First-principles data

Crystal, Space group, System, Method, Remark, Result
alpha-GaN, -, "germanium–vacancy complex (GeGa–VGa), most stable configuration of each charge state", DD-r2SCAN, not checked against measurements, "(-1/-2) charge transition level above the VBM 2.20 eV; pressure coefficient of the (-1/-2) transition level relative to the valence band maximum 5 meV/GPa; pressure dependence of the (-1/-2) level depth below EC, d(EC − ET)/dP 33 meV/GPa"
H atom at an interstitial site inside a suspended 2H-WS2 monolayer, -, -, DFT-HSE06, the same atoms are lower as another defect; such values missed their lab check, (+1/0) charge transition level above the VBM 1.58 eV; (+1/0) charge transition level below the CBM 0.78 eV; ε(+1/0) vs. vacuum -4.53 eV
beta-Ga2O3, -, "platinum substitutional on gallium (PtGa), gallium site having 6 oxygen neighbours, mean distance 2.00 Å, excess of spin-up over spin-down worth 1 μB at charge 0 and 0 μB at charge -1", DFT-r2SCAN, one charge would lose its carrier to a band; this method missed its lab check, (0/-1) charge transition level above the VBM 3.33 eV; (0/-1) charge transition level below the CBM -0.31 eV
m-HfO2, -, "rhodium substitutional on hafnium (RhHf), most stable configuration of each charge state", DFT-HSE06, the spin is unsure; not checked against measurements, "(+1/0) charge transition level above the VBM 0.89 eV; pressure coefficient of the (+1/0) transition level relative to the valence band maximum -1 meV/GPa; pressure dependence of the (+1/0) level depth below EC, d(EC − ET)/dP 2 meV/GPa"
diamond-cubic Ge, -, "phosphorus–phosphorus complex (PGe–PGe), most stable configuration of each charge state", DFT-r2SCAN, the pair may not be bound; one charge would lose its carrier to a band, "(+2/+1) charge transition level above the VBM -0.04 eV; pressure coefficient of the (+2/+1) transition level relative to the valence band maximum 8 meV/GPa; pressure dependence of the (+2/+1) level depth below EC, d(EC − ET)/dP 39 meV/GPa"
zircon-type O4SiZr, -, "fluorine–hydrogen complex (F_O–H_i), most stable configuration of each charge state", DD-r2SCAN, not checked against measurements, "(0/-1) charge transition level above the VBM 6.74 eV; pressure coefficient of the (0/-1) transition level relative to the valence band maximum 25 meV/GPa; pressure dependence of the (0/-1) level depth below EC, d(EC − ET)/dP 2 meV/GPa"
β-Si3N4, P63/m, "B on Si's site next to C on Si's site, in its lowest form at each charge", DFT-HSE06, its two charges lie on unlike sites or axes; not checked against measurements, "(+1/0) charge transition level above the VBM 0.59 eV; pressure coefficient of the (+1/0) transition level relative to the valence band maximum -8 meV/GPa; pressure dependence of the (+1/0) level depth below EC, d(EC − ET)/dP 21 meV/GPa"
rutile (O2Ti), -, copper at an interstitial site (Cu_i), r2SCAN with HSE06 band edges, a lower state may be missing; less sure for a partly filled d or f shell; the host's gap is unsure, (+3/+2) charge transition level above the VBM 1.10 eV; (+3/+2) charge transition level below the CBM 2.28 eV; (+2/+1) charge transition level above the VBM 2.20 eV; (+2/+1) charge transition level below the CBM 1.18 eV
α-Al2O3, R-3c, "iridium substitutional on aluminum (IrAl), net magnetization 2 μB (q = -2), 1 μB (q = -3)", DD-r2SCAN, one charge is never the lowest (negative U); the spin is unsure, (-2/-3) charge transition level above the VBM 8.34 eV; (-2/-3) charge transition level below the CBM 1.81 eV
cubic AsB, -, iron substitutional on boron (FeB), G0W0@r2SCAN + r2SCAN relaxation energies, less sure for a partly filled d or f shell; not converged with the cell's size; not checked against measurements, (+1/0) charge transition level above the VBM 0.66 eV
one N atom replacing one O atom in amorphous In-Zn oxide (In:Zn atomic ratio 1:1), -, "O site, original bond lengths Zn–O 1.95 Å, In–O 2.07 Å, Zn–O 2.08 Å, In–O 2.14 Å", DFT-r2SCAN, "a learned potential made the glass; not checked against measurements, and a related check on crystals missed; one site in one model", (+1/-1) charge transition level above the VBM 0.22 eV
"V_Se–F_Se vacancy–substitution complex, coplanar, in isolated monolayer 2H-WSe2", -, -, r2SCAN+rVV10, such values missed their lab check, (-1/-2) charge transition level above the VBM 2.24 eV; (-1/-2) charge transition level below the CBM -0.54 eV; ε(-1/-2) vs. vacuum -3.10 eV
monoclinic O2Zr, -, "cobalt substitutional on zirconium (CoZr), most stable configuration of each charge state", DD-r2SCAN, not checked against measurements, "(0/-1) charge transition level above the VBM 1.33 eV; pressure coefficient of the (0/-1) transition level relative to the valence band maximum -4 meV/GPa; pressure dependence of the (0/-1) level depth below EC, d(EC − ET)/dP 6 meV/GPa"
wurtzite BeO, P6_3mc, carbon substitutional on oxygen (CO), DD-RSH-CAM, the host's gap may be too wide, (-1/-2) charge transition level above the VBM 6.46 eV; (-1/-2) charge transition level below the CBM 5.21 eV
zinc-blende AsIn, F-43m, iridium substitutional on indium (IrIn), DFT-HSE06, "spin-orbit coupling matters here, and is left out; a less sure level; less sure for a partly filled d or f shell; a charge may not be stable; this method missed its lab check", (+2/+1) charge transition level above the VBM 0.08 eV; (+2/+1) charge transition level below the CBM 0.35 eV
nitrogen-on-oxygen substitutional defect in InGaZnO4 (amorphous), -, at an O site with original bond lengths of 1.89 and 1.89 Å (Ga–O) and 2.20 Å (In–O), DFT-r2SCAN, "a learned potential made the glass; not checked against measurements, and a related check on crystals missed; one site in one model", (+1/-1) charge transition level above the VBM 0.89 eV
C substituting for B in free-standing single-layer h-BN, -, -, r2SCAN+rVV10, the electrons may not be bound; such values missed their lab check, (0/-1) charge transition level above the VBM 5.25 eV; ε(0/-1) vs. vacuum -0.79 eV
cubic O3Y2, -, "platinum substitutional on yttrium (PtY), 24d site, 6-fold O coordination, mean distance 2.28 Å", DD-RSH-CAM, "spin-orbit coupling matters here, and is left out; less sure for a partly filled d or f shell; the host's gap may be too wide", (+2/+1) charge transition level above the VBM 1.78 eV; (+2/+1) charge transition level below the CBM 5.30 eV; (+1/0) charge transition level above the VBM 3.25 eV; (+1/0) charge transition level below the CBM 3.83 eV; (0/-1) charge transition level above the VBM 3.52 eV; (0/-1) charge transition level below the CBM 3.57 eV
B-O5Ta2, -, "carbon substitutional on oxygen (CO), 8f site, 2-fold Ta coordination, ⟨d⟩ = 1.92 Å", DFT-HSE06, the host's gap is unsure, (+4/+2) charge transition level above the VBM 3.18 eV; (+4/+2) charge transition level below the CBM 1.58 eV
nitrogen substituting for sulfur in a free-standing 2H Janus WSSe single layer, -, -, DFT-HSE06, such values missed their lab check, (+1/0) charge transition level above the VBM -0.05 eV; (+1/0) charge transition level below the CBM 2.29 eV; ε(+1/0) vs. vacuum -5.87 eV; (0/-1) charge transition level above the VBM 1.00 eV; (0/-1) charge transition level below the CBM 1.23 eV; ε(0/-1) vs. vacuum -4.81 eV
monolayer puckered GeSe (free-standing) containing P_Se, -, -, dielectric-dependent range-separated hybrid r2SCAN, depends on the cell's size; such values missed their lab check, (+1/0) charge transition level above the VBM 0.24 eV; (+1/0) charge transition level below the CBM 2.42 eV; ε(+1/0) vs. vacuum -5.28 eV
"a-SiOC with 9% C and no H, with a single In interstitial", -, "most stable site in each amorphous cell, cell-averaged", DFT-r2SCAN, not checked against measurements; the glass is a bond-switching model; charge or spin leaves the guest in some cells, (+1/0) charge transition level above the VBM 3.78 eV
Pb2ZrTiO6, R3m, "Mo on Pb's site, on the 3a site with 9 O neighbours at a mean 2.77 Å", DFT-HSE06, a lower state may be missing; less sure for a partly filled d or f shell; the host's gap is unsure, (+4/+3) charge transition level above the VBM 1.71 eV; (+4/+3) charge transition level below the CBM 2.22 eV; (+3/+1) charge transition level above the VBM 2.27 eV; (+3/+1) charge transition level below the CBM 1.65 eV; (+1/-1) charge transition level above the VBM 2.95 eV; (+1/-1) charge transition level below the CBM 0.98 eV
MgO, Fm-3m, boron substitutional on oxygen (BO), DFT-HSE06, the host's gap may be too narrow, (+4/+3) charge transition level above the VBM 1.64 eV; (+4/+3) charge transition level below the CBM 4.90 eV; (+3/0) charge transition level above the VBM 3.48 eV; (+3/0) charge transition level below the CBM 3.06 eV; (0/-1) charge transition level above the VBM 4.86 eV; (0/-1) charge transition level below the CBM 1.68 eV